[r2SCAN+rVV10] rock-salt SnSb(100) surface [#225], SnSb termination above SnSb: electron work function = 4.36 eV
[RPA+ on r2SCAN's orbitals] zinc-blende BAs, diffusion of interstitial platinum, charge state 0 (remark: this method missed its lab check): migration energy Em for 3D transport = 1.01 eV
[DD-RSH-CAM] Na2BeSiO4 [P21/c], N on O's site, site 4e at 0.44 0.17 0.93: acceptor ionization energy (0/-1) = 5.15 eV, trap depth Ec − Et (0/-1) = 4.12 eV
[r2SCAN meta-GGA] HfSiO4 [#141], hydrogen-phosphorus pair (H_i–P_Si) (remark: some electrons of P_Si–H_i(-4) may be the host's own; the host may rearrange around P_Si–H_i(-6); some electrons of P_Si–H_i(-6) may be the host's own; P_Si–H_i(-6) may not be converged): trap level Et − Ev (-4/-6) = 5.97 eV